{"formula": "amorphous InGaZnO₄", "case": "O atom (bonded to 1 In, 1 Ga and 1 Zn; to 2 In, 1 Ga and 1 Zn without the defect; 2.34 Å from the defect) at an O vacancy holding one H (charge +1; as H on metal; the missing O was bonded to 1 In, 1 Ga and 2 Zn; nearest metals Ga at 1.9 Å, In at 2.3 Å, Zn at 2.6 Å, Zn at 3.1 Å and In at 3.6 Å)", "xc": "HSE06 on r2SCAN geometries", "remark": "such values missed their lab check; a learned potential made the glass; includes a lasting rearrangement of the glass", "¹⁷O quadrupole coupling constant (C_Q) [MHz]": 5.80}